Relaxed structures from a DFT study of these cases:
- B on Si's site with added H near the interface of SiO2 on Si(001) (model 2)
- B on Si's site near the interface of SiO2 on Si(001) (model 2)

They can include metastable forms and reference structures, such as a clean host or a free molecule. Learned potentials proposed many of the starting structures, and made any amorphous part.

A periodic cell (BH7O84Si166, charge -1, net moment 1 μB), relaxed in r2SCAN:
258
Lattice="12.1738 0 0 0 12.1738 0 0.0833 -0.0539 29.9199" pbc="T T T"
H 12.124 8.184 0.044
Si 9.067 6.944 0.189
Si 7.024 10.744 0.536
Si 4.113 5.255 0.661
O 7.856 7.93 0.652
Si 0.936 0.407 0.812
O 8.611 5.57 0.914
O 3.888 6.81 1.05
H 3.53 1.231 1.123
Si 10.061 3.008 1.086
Si 11.166 7.754 1.078
O 2.049 11.423 1.135
Si 4.916 1.76 1.219
Si 0.026 4.095 1.211
Si 10.91 11.641 1.253
Si 7.325 8.838 1.936
O 2.998 9.106 1.876
Si 6.154 0.053 2.211
Si 8.742 4.595 2.228
Si 1.14 2.335 2.291
Si 4.745 3.763 2.362
Si 3.553 7.657 2.409
Si 9.929 1.15 2.479
Si 12.064 6.071 2.452
Si 11 9.652 2.46
Si 2.52 10.568 2.451
Si 6.747 4.272 3.531
Si 5.599 8.002 3.505
Si 7.94 0.657 3.636
Si 9.041 9.185 3.62
Si 4.361 11.498 3.614
Si 2.965 3.008 3.674
Si 1.807 6.682 3.695
Si 10.285 5.463 3.816
Si 0.644 10.225 3.825
Si 11.656 1.814 3.873
Si 6.143 6.127 4.893
Si 3.69 1.168 4.972
Si 7.318 2.475 4.989
Si 2.404 4.845 5.043
Si 9.655 7.351 5.05
Si 4.953 9.717 5.016
Si 8.506 10.991 5.023
Si 0.06 12.11 5.133
Si 10.986 3.661 5.156
Si 1.238 8.435 5.167
Si 4.305 5.479 6.304
Si 1.912 0.567 6.419
Si 5.497 1.827 6.354
Si 9.124 3.037 6.421
Si 7.868 6.701 6.405
Si 11.522 7.891 6.44
Si 3.121 9.098 6.408
Si 6.717 10.359 6.41
Si 10.349 11.538 6.416
Si 0.635 4.279 6.483
Si 6.099 0.007 7.75
Si 4.9 3.661 7.717
Si 3.698 7.269 7.744
Si 9.745 1.201 7.764
Si 1.28 2.411 7.766
Si 8.513 4.871 7.767
Si 12.166 6.093 7.827
Si 7.295 8.527 7.77
Si 10.969 9.729 7.799
Si 2.508 10.928 7.783
Si 7.918 0.6 9.117
Si 11.61 1.786 9.095
Si 3.096 3.044 9.127
Si 6.7 4.251 9.135
Si 1.865 6.708 9.133
Si 5.481 7.91 9.135
Si 9.127 9.116 9.125
Si 0.664 10.331 9.137
Si 10.333 5.462 9.152
Si 4.306 11.569 9.157
Si 10.974 3.596 10.447
Si 0.063 -0.012 10.497
Si 3.697 1.222 10.524
Si 7.273 2.396 10.495
Si 2.484 4.876 10.481
Si 6.115 6.099 10.488
Si 9.746 7.314 10.498
Si 1.28 8.524 10.533
Si 4.873 9.728 10.513
Si 8.536 10.954 10.47
Si 9.144 2.947 11.785
Si 0.626 4.243 11.777
Si 11.582 7.927 11.843
Si 6.707 10.371 11.822
Si 10.389 11.526 11.813
Si 1.883 0.597 11.897
Si 4.317 5.484 11.864
Si 7.924 6.734 11.861
Si 5.478 1.836 11.954
Si 3.093 9.123 11.953
Si 8.547 4.808 13.057
Si 12.197 6.069 13.119
Si 9.729 1.122 13.185
Si 1.295 2.481 13.177
Si 7.384 8.629 13.214
Si 11.024 9.76 13.239
Si 4.888 3.711 13.313
Si 3.753 7.267 13.286
Si 2.454 10.948 13.336
Si 6.025 12.104 13.263
Si 11.603 1.803 14.424
Si 10.328 5.406 14.411
Si 1.85 6.539 14.506
Si 7.904 0.405 14.558
Si 6.897 4.097 14.552
Si 5.643 7.973 14.617
Si 9.224 9.189 14.623
Si 2.975 3.295 14.654
Si 0.608 10.345 14.71
Si 4.247 11.533 14.763
B 2.271 4.94 15.664
Si 10.964 3.587 15.772
O 6.946 5.161 15.82
Si 9.553 7.169 15.763
Si 3.608 1.359 15.921
Si 7.408 2.252 15.851
Si 1.151 8.357 15.908
Si 12.156 0.126 15.963
Si 7.156 6.764 16.081
Si 4.824 9.572 16.141
Si 8.534 10.926 16.134
H 4.868 5.959 16.204
Si 0.688 4.49 16.788
Si 3.569 5.87 16.913
Si 11.551 7.291 17.083
Si 10.126 0.25 17.208
Si 5.502 1.988 17.179
Si 9.351 2.561 17.156
Si 1.771 0.881 17.313
Si 3.102 8.208 17.272
O 12.177 5.843 17.494
Si 6.735 9.987 17.524
O 5.264 3.411 17.936
H 2.149 11.914 18.189
O 5.884 0.917 18.345
Si 1.413 2.985 18.421
O 11.296 7.996 18.523
O 9.111 3.326 18.622
Si 4.137 4.373 18.608
O 2.941 8.543 18.886
O 2.862 3.45 19.049
Si 5.997 11.629 19.008
O 9.901 10.134 19.116
Si 7.229 8.412 19.335
O 8.778 7.846 19.417
Si 10.494 11.622 19.356
O 6.198 7.146 19.477
Si 10.205 8.611 19.514
O 4.533 11.27 19.621
O 0.357 2.968 19.67
O 12.058 11.622 19.841
O 4.803 4.948 19.973
Si 8.875 3.193 20.218
O 7.046 11.696 20.252
O 7.875 1.964 20.511
Si 2.888 8.313 20.484
O 9.646 0.049 20.608
Si 5.313 6.344 20.587
H 7.014 9.207 20.567
O 2.33 0 20.775
O 8.198 4.49 20.929
O 1.388 7.895 20.926
Si 8.124 0.448 21.005
O 10.274 2.895 20.97
O 4.008 7.238 20.973
O 10.921 8.66 20.958
Si 3.641 11.225 20.959
Si 11.872 2.767 21.117
Si 0.751 12.096 21.136
O 3.194 9.705 21.238
O 0.179 1.33 21.677
Si 12.145 7.909 21.701
O 11.657 6.375 21.796
O 6.231 5.943 21.879
O 0.14 3.857 22.217
O 4.541 11.69 22.215
Si 7.296 4.772 22.256
O 0.639 11.014 22.31
H 7.968 0.312 22.457
O 6.575 3.389 22.733
Si 11.986 5.267 22.907
O 0.079 8.638 23.157
O 8.212 5.23 23.528
Si 12.2 10.212 23.548
Si 4.572 -0.005 23.748
O 4.932 1.563 23.73
O 1.115 5.778 23.698
O 10.688 10.753 23.783
O 10.79 5.244 23.979
Si 6.082 2.627 24.074
O 3.116 11.902 24.404
Si 9.38 4.782 24.565
O 5.683 11.396 24.622
O 9.48 3.168 24.7
O 7.279 1.831 24.841
O 8.181 10.629 24.758
O 6.291 8.876 24.944
O 0.938 10.476 24.872
O 3.211 5.231 24.997
O 5.594 6.346 24.951
Si 9.699 11.094 25.014
O 5.453 3.737 25.055
O 9.628 0.535 25.225
Si 1.624 5.405 25.167
Si 6.701 10.388 25.338
Si 8.79 1.909 25.432
Si 4.717 5.092 25.481
Si 2.363 10.967 25.477
O 0.956 3.979 25.602
Si 6.025 7.598 25.875
O 3.295 9.701 25.871
O 9.166 5.466 26.026
O 1.255 6.626 26.174
O 10.28 10.181 26.216
O 2.911 2.456 26.51
O 7.359 7.253 26.72
O 0.446 1.558 26.812
Si 1.378 2.909 26.751
O 4.831 7.897 26.925
O 2.136 11.75 26.872
O 8.755 2.233 27.014
O 6.655 10.532 26.971
H 3.622 2.618 27.14
O 4.704 5.143 27.1
Si 8.261 6.021 27.248
Si 3.711 8.995 27.277
O 11.997 8.502 27.48
Si 1.071 7.429 27.571
Si 11.109 9.875 27.557
Si 0.892 0.228 27.662
O 7.286 4.807 27.727
O 11.99 11.211 27.835
O 2.403 8.296 27.92
O 5.421 2.906 28.067
O 1.173 3.683 28.138
Si 5.755 4.5 28.131
O 5.494 0.287 28.262
O 4.402 10.05 28.308
Si 5.822 10.859 28.352
O 9.278 0.154 28.489
Si 8.868 1.722 28.528
O 9.14 6.576 28.498
O 0.902 6.27 28.709
O 9.992 9.786 28.753
Si 5.854 1.669 29.038
O 1.269 0.735 29.157
O 7.449 1.819 29.289
Si 1.31 4.787 29.29
O 9.87 2.65 29.393
O 5.487 5.123 29.589
Si 9.386 11.095 29.58
O 2.878 4.743 29.753

A periodic cell (BH7O84Si166, charge -2), relaxed in r2SCAN:
258
Lattice="12.1738 0 0 0 12.1738 0 0.0833 -0.0539 29.9199" pbc="T T T"
H 12.088 8.17 0.039
Si 9.047 6.94 0.203
Si 7.015 10.743 0.536
O 7.833 7.932 0.644
Si 4.09 5.24 0.658
Si 0.918 0.406 0.815
O 8.574 5.565 0.913
O 3.842 6.792 1.044
H 3.508 1.23 1.086
Si 10.046 3.006 1.086
Si 11.142 7.747 1.087
O 2.028 11.416 1.128
Si 4.893 1.754 1.209
Si 0.008 4.092 1.216
Si 10.894 11.638 1.251
Si 7.302 8.835 1.936
O 2.969 9.095 1.865
Si 6.128 0.048 2.208
Si 8.718 4.584 2.225
Si 1.12 2.329 2.295
Si 4.721 3.752 2.36
Si 3.524 7.647 2.405
Si 2.496 10.558 2.446
Si 9.904 1.147 2.473
Si 12.04 6.064 2.458
Si 10.976 9.65 2.458
Si 6.724 4.264 3.526
Si 5.572 7.995 3.494
Si 7.913 0.653 3.628
Si 9.014 9.179 3.613
Si 4.334 11.49 3.61
Si 2.946 2.997 3.678
Si 1.784 6.673 3.7
Si 10.254 5.452 3.81
Si 0.62 10.217 3.822
Si 11.63 1.805 3.871
Si 6.11 6.119 4.881
Si 3.664 1.157 4.976
Si 7.29 2.469 4.982
Si 2.378 4.833 5.046
Si 9.626 7.342 5.037
Si 4.926 9.707 5.009
Si 8.475 10.986 5.01
Si 0.033 12.099 5.131
Si 10.953 3.652 5.151
Si 1.207 8.427 5.166
Si 4.277 5.473 6.304
Si 1.88 0.556 6.42
Si 5.473 1.818 6.354
Si 9.093 3.027 6.418
Si 7.838 6.696 6.392
Si 11.486 7.878 6.431
Si 3.092 9.089 6.401
Si 6.691 10.353 6.403
Si 10.315 11.531 6.404
Si 0.602 4.264 6.481
Si 4.867 3.653 7.715
Si 3.667 7.263 7.744
Si 6.079 -0.004 7.751
Si 9.715 1.19 7.76
Si 1.237 2.394 7.768
Si 8.483 4.867 7.756
Si 12.134 6.083 7.817
Si 7.266 8.521 7.764
Si 10.924 9.716 7.777
Si 2.475 10.914 7.778
Si 7.901 0.582 9.122
Si 11.565 1.773 9.109
Si 3.058 3.03 9.116
Si 6.674 4.245 9.124
Si 10.301 5.455 9.144
Si 1.826 6.704 9.125
Si 5.452 7.909 9.131
Si 9.098 9.104 9.123
Si 0.61 10.314 9.104
Si 4.279 11.554 9.146
Si 3.659 1.202 10.504
Si 7.257 2.391 10.481
Si 10.92 3.597 10.453
Si 2.439 4.863 10.463
Si 6.086 6.096 10.473
Si 9.721 7.304 10.497
Si 1.222 8.529 10.511
Si 4.848 9.726 10.516
Si 8.512 10.933 10.482
Si 12.181 12.121 10.487
Si 9.096 2.966 11.814
Si 0.581 4.236 11.769
Si 4.273 5.481 11.826
Si 6.686 10.357 11.842
Si 10.356 11.488 11.848
Si 1.838 0.538 11.855
Si 5.451 1.826 11.91
Si 7.898 6.729 11.851
Si 11.552 7.918 11.857
Si 3.03 9.129 11.909
Si 1.234 2.416 13.097
Si 8.473 4.826 13.102
Si 12.165 6.059 13.132
Si 9.697 1.118 13.182
Si 4.847 3.695 13.247
Si 3.674 7.274 13.216
Si 7.349 8.599 13.228
Si 6.018 12.128 13.248
Si 10.997 9.716 13.305
Si 2.427 10.932 13.332
Si 11.581 1.774 14.41
Si 10.287 5.42 14.415
Si 2.928 3.19 14.524
Si 1.848 6.498 14.49
Si 5.527 7.93 14.536
Si 7.859 0.513 14.574
Si 6.714 4.325 14.574
Si 9.17 9.157 14.685
Si 4.25 11.536 14.732
Si 0.625 10.298 14.759
B 2.171 4.779 15.501
Si 10.912 3.571 15.729
Si 7.364 2.438 15.822
Si 3.615 1.356 15.889
Si 6.463 6.281 15.902
Si 9.521 7.121 15.851
Si 1.242 8.287 15.95
Si 12.165 0.13 15.983
Si 4.885 9.598 16.093
Si 8.508 10.984 16.128
H 3.11 5.05 16.283
O 8.02 6.671 16.472
Si 0.644 4.431 16.718
Si 5.515 1.997 17.149
Si 9.312 2.601 17.135
Si 4.463 6.221 17.061
Si 11.589 7.25 17.102
Si 10.106 0.297 17.199
Si 1.807 0.907 17.317
Si 3.287 8.245 17.271
O 0.048 5.793 17.469
Si 6.771 9.964 17.513
O 5.322 3.356 18.028
O 5.923 0.858 18.239
H 2.189 11.942 18.193
Si 1.472 3.05 18.373
O 9.108 3.383 18.601
Si 4.298 4.476 18.596
O 11.391 7.907 18.582
O 2.884 3.723 18.885
O 2.973 8.548 18.883
O 10.058 10.13 19.017
Si 6.015 11.605 18.972
Si 7.315 8.427 19.349
Si 10.534 11.646 19.325
O 8.87 7.888 19.448
Si 10.31 8.624 19.508
O 6.324 7.141 19.554
O 4.549 11.296 19.614
O 0.507 3.03 19.698
O 12.095 11.702 19.823
O 4.889 4.94 20.047
Si 8.92 3.209 20.196
O 7.05 11.719 20.226
O 7.942 1.963 20.489
Si 2.943 8.318 20.478
O 9.658 -0.019 20.603
Si 5.391 6.356 20.63
H 7.093 9.256 20.558
O 2.365 0.026 20.787
O 10.347 2.897 20.885
Si 8.149 0.44 20.981
O 8.256 4.486 20.96
O 4.086 7.266 20.976
O 1.458 7.872 20.952
O 11.014 8.735 20.96
Si 3.668 11.239 20.954
Si 0.782 -0.034 21.129
Si 11.939 2.809 21.096
O 3.218 9.72 21.232
O 0.23 1.376 21.683
Si 12.206 7.94 21.707
O 11.662 6.424 21.822
O 6.289 5.956 21.938
O 0.139 3.899 22.221
O 4.567 11.693 22.219
Si 7.342 4.767 22.278
O 0.646 11.053 22.299
H 7.979 0.315 22.433
O 6.609 3.381 22.731
Si 11.997 5.304 22.918
O 0.146 8.669 23.165
Si 12.225 10.243 23.539
O 8.242 5.21 23.564
Si 4.598 -0.001 23.749
O 4.96 1.566 23.734
O 1.135 5.801 23.705
O 10.704 10.755 23.776
O 10.815 5.267 24.007
Si 6.113 2.628 24.073
O 3.142 11.919 24.414
Si 9.416 4.775 24.595
O 5.703 11.396 24.624
O 9.533 3.16 24.718
O 7.314 1.834 24.835
O 8.199 10.63 24.755
O 5.6 6.349 24.944
O 6.312 8.875 24.941
O 0.95 10.524 24.869
O 3.228 5.215 24.988
Si 9.718 11.088 25.011
O 5.483 3.74 25.054
O 9.654 0.528 25.233
Si 1.644 5.404 25.168
Si 6.721 10.386 25.338
Si 8.821 1.904 25.437
Si 4.735 5.089 25.476
Si 2.38 10.988 25.482
O 0.97 3.975 25.588
Si 6.037 7.597 25.871
O 3.295 9.707 25.867
O 9.189 5.45 26.056
O 1.282 6.616 26.188
O 10.296 10.165 26.206
O 2.912 2.474 26.546
O 7.369 7.242 26.713
O 0.451 1.555 26.801
Si 1.371 2.915 26.755
O 4.841 7.905 26.915
O 2.153 11.761 26.883
O 8.763 2.229 27.016
O 6.671 10.528 26.97
O 4.716 5.148 27.094
H 3.616 2.642 27.183
Si 8.267 6.015 27.262
Si 3.72 9 27.271
O 12.012 8.5 27.478
Si 1.085 7.428 27.579
Si 11.117 9.871 27.555
Si 0.896 0.231 27.662
O 7.287 4.806 27.74
O 11.997 11.208 27.823
O 2.417 8.299 27.92
O 5.418 2.909 28.066
O 1.119 3.697 28.129
Si 5.753 4.503 28.138
O 5.508 0.292 28.244
O 4.411 10.058 28.297
Si 5.834 10.863 28.35
O 9.264 0.144 28.483
Si 8.868 1.716 28.53
O 9.138 6.579 28.509
O 0.91 6.277 28.721
O 9.995 9.785 28.743
Si 5.853 1.669 29.036
O 1.254 0.741 29.158
O 7.447 1.828 29.286
Si 1.293 4.782 29.295
O 9.877 2.638 29.387
O 5.471 5.127 29.591
Si 9.379 11.088 29.578
O 2.87 4.715 29.728

A periodic cell (BH7O84Si166, charge -2), relaxed in r2SCAN:
258
Lattice="12.1738 0 0 0 12.1738 0 0.0833 -0.0539 29.9199" pbc="T T T"
H 12.118 8.175 0.043
Si 9.068 6.934 0.189
Si 7.026 10.737 0.533
O 7.854 7.92 0.648
Si 4.114 5.246 0.661
Si 0.938 0.401 0.812
O 8.612 5.558 0.909
O 3.88 6.799 1.049
H 3.532 1.225 1.114
Si 10.064 3.002 1.089
Si 11.165 7.746 1.082
O 2.05 11.415 1.131
Si 4.918 1.752 1.219
Si 0.029 4.088 1.216
Si 10.912 11.633 1.25
Si 7.324 8.828 1.935
O 2.995 9.097 1.87
Si 6.155 0.043 2.21
Si 8.743 4.587 2.23
Si 1.142 2.327 2.294
Si 4.747 3.755 2.362
Si 3.55 7.649 2.41
Si 2.52 10.559 2.45
Si 9.931 1.141 2.478
Si 12.064 6.063 2.458
Si 10.999 9.646 2.46
Si 6.748 4.266 3.534
Si 5.596 7.995 3.504
Si 7.942 0.65 3.635
Si 9.039 9.178 3.62
Si 4.362 11.488 3.612
Si 2.969 3 3.677
Si 1.807 6.676 3.7
Si 10.283 5.455 3.82
Si 0.644 10.219 3.825
Si 11.657 1.806 3.877
Si 6.141 6.122 4.897
Si 3.694 1.156 4.971
Si 7.32 2.466 4.99
Si 2.406 4.837 5.047
Si 4.952 9.709 5.019
Si 8.505 10.983 5.024
Si 9.654 7.344 5.053
Si 0.061 12.102 5.137
Si 10.984 3.652 5.161
Si 1.236 8.43 5.17
Si 4.305 5.475 6.311
Si 1.918 0.557 6.419
Si 5.501 1.817 6.354
Si 9.122 3.028 6.429
Si 7.867 6.696 6.41
Si 11.522 7.884 6.445
Si 3.118 9.093 6.412
Si 6.715 10.353 6.413
Si 10.348 11.53 6.419
Si 0.636 4.269 6.486
Si 4.905 3.652 7.714
Si 6.099 -0.002 7.756
Si 9.74 1.188 7.772
Si 1.284 2.396 7.766
Si 8.511 4.866 7.772
Si 12.169 6.085 7.83
Si 3.697 7.268 7.753
Si 7.293 8.524 7.777
Si 10.965 9.722 7.807
Si 2.506 10.922 7.792
Si 7.912 0.591 9.132
Si 11.613 1.771 9.092
Si 3.102 3.036 9.121
Si 6.697 4.248 9.14
Si 1.864 6.705 9.143
Si 5.48 7.91 9.148
Si 9.123 9.111 9.137
Si 0.658 10.326 9.147
Si 10.337 5.455 9.152
Si 4.303 11.563 9.166
Si 10.98 3.581 10.431
Si 3.696 1.22 10.527
Si 7.276 2.395 10.503
Si 2.499 4.866 10.475
Si 6.112 6.097 10.495
Si 9.745 7.304 10.501
Si 1.273 8.523 10.546
Si 4.871 9.728 10.534
Si 8.527 10.944 10.494
Si 0.041 12.15 10.512
Si 0.638 4.229 11.75
Si 9.158 2.95 11.777
Si 1.871 0.593 11.889
Si 4.314 5.491 11.876
Si 7.931 6.711 11.863
Si 11.573 7.923 11.854
Si 6.701 10.366 11.861
Si 10.371 11.506 11.855
Si 5.47 1.857 11.96
Si 3.085 9.122 11.971
Si 8.556 4.789 13.06
Si 12.208 6.045 13.087
Si 9.718 1.133 13.197
Si 1.301 2.48 13.167
Si 7.374 8.588 13.221
Si 4.932 3.739 13.325
Si 3.732 7.265 13.314
Si 10.976 9.722 13.291
Si 2.426 10.954 13.339
Si 6.023 12.135 13.277
Si 11.611 1.802 14.422
Si 10.359 5.397 14.37
Si 1.822 6.528 14.501
Si 7.873 0.503 14.6
Si 2.985 3.317 14.632
Si 6.878 4.342 14.591
Si 5.581 8.087 14.643
Si 9.183 9.104 14.689
Si 0.591 10.323 14.724
Si 4.208 11.603 14.754
B 2.246 4.927 15.651
Si 7.38 2.434 15.844
Si 10.961 3.587 15.759
Si 9.526 7.028 15.812
O 6.38 7.292 15.832
Si 3.598 1.408 15.926
Si 1.134 8.331 15.922
Si 12.145 0.121 15.961
Si 4.747 9.681 16.137
Si 8.495 10.94 16.118
H 4.9 5.653 16.215
Si 7.289 5.991 16.385
Si 0.681 4.476 16.788
Si 3.583 5.807 16.884
Si 11.529 7.241 17.071
Si 10.098 0.265 17.186
Si 5.506 2.032 17.18
Si 9.337 2.589 17.154
Si 3.127 8.181 17.223
Si 1.762 0.883 17.309
O 12.213 5.827 17.531
Si 6.698 9.987 17.501
O 5.199 3.364 18.061
H 2.16 11.91 18.17
O 5.97 0.904 18.261
Si 1.375 2.972 18.43
O 11.255 7.964 18.509
O 9.166 3.32 18.65
Si 4.071 4.369 18.658
O 2.979 8.47 18.856
Si 6.006 11.639 18.976
O 2.786 3.466 19.123
O 9.918 10.144 19.092
Si 7.19 8.43 19.329
Si 10.488 11.639 19.328
O 8.743 7.883 19.445
O 6.161 7.166 19.501
Si 10.187 8.615 19.495
O 4.519 11.367 19.593
O 0.278 2.929 19.651
O 12.05 11.65 19.835
O 4.724 4.983 20.015
Si 8.872 3.205 20.231
O 7.031 11.712 20.244
O 7.863 1.979 20.515
Si 2.889 8.324 20.456
H 6.962 9.247 20.546
O 9.637 0.061 20.586
Si 5.282 6.365 20.609
O 2.316 0.05 20.777
O 8.18 4.504 20.927
O 1.383 7.922 20.901
O 10.912 8.669 20.941
Si 3.628 11.27 20.923
Si 8.116 0.457 20.988
O 10.244 2.918 21.043
O 4 7.28 21.029
Si 11.845 2.77 21.124
Si 0.737 12.119 21.13
O 3.174 9.747 21.159
O 0.154 1.338 21.701
Si 12.141 7.924 21.674
O 11.665 6.387 21.785
O 6.212 5.949 21.894
O 0.16 3.873 22.195
O 4.524 11.692 22.202
Si 7.283 4.782 22.254
O 0.641 11.024 22.298
H 7.97 0.313 22.442
O 6.569 3.396 22.739
Si 11.99 5.275 22.891
O 0.078 8.646 23.138
O 8.203 5.232 23.53
Si 12.202 10.217 23.53
Si 4.57 -0.009 23.733
O 4.934 1.558 23.728
O 1.111 5.782 23.7
O 10.691 10.759 23.776
O 10.787 5.241 23.959
Si 6.08 2.626 24.073
O 3.119 11.904 24.404
Si 9.379 4.782 24.554
O 5.683 11.385 24.6
O 9.48 3.168 24.697
O 7.278 1.833 24.844
O 8.184 10.627 24.752
O 6.297 8.869 24.938
O 0.94 10.475 24.859
O 3.208 5.229 25
O 5.594 6.34 24.952
Si 9.701 11.094 25.006
O 5.445 3.729 25.061
O 9.627 0.533 25.224
Si 1.62 5.403 25.166
Si 6.702 10.384 25.325
Si 8.791 1.909 25.43
Si 4.715 5.088 25.482
Si 2.362 10.965 25.469
O 0.956 3.973 25.598
Si 6.028 7.593 25.871
O 3.294 9.698 25.864
O 9.172 5.466 26.019
O 1.251 6.619 26.178
O 10.283 10.178 26.208
O 2.907 2.453 26.525
O 7.362 7.249 26.717
O 0.445 1.554 26.811
Si 1.374 2.908 26.753
O 4.835 7.899 26.92
O 2.133 11.743 26.866
O 8.762 2.232 27.013
O 6.652 10.533 26.958
H 3.62 2.632 27.148
O 4.704 5.142 27.101
Si 8.265 6.016 27.243
Si 3.713 8.995 27.27
O 11.999 8.499 27.478
Si 1.072 7.426 27.573
Si 11.108 9.873 27.552
Si 0.892 0.224 27.66
O 7.287 4.804 27.719
O 11.988 11.208 27.831
O 2.406 8.295 27.913
O 5.42 2.905 28.067
O 1.158 3.688 28.135
Si 5.756 4.499 28.131
O 5.501 0.287 28.256
O 4.403 10.052 28.299
Si 5.826 10.858 28.346
O 9.277 0.151 28.487
Si 8.872 1.72 28.527
O 9.142 6.568 28.496
O 0.91 6.27 28.714
O 9.99 9.784 28.744
Si 5.856 1.667 29.038
O 1.271 0.728 29.154
O 7.451 1.823 29.284
Si 1.311 4.783 29.294
O 9.874 2.646 29.392
O 5.49 5.122 29.588
Si 9.387 11.091 29.579
O 2.883 4.731 29.742
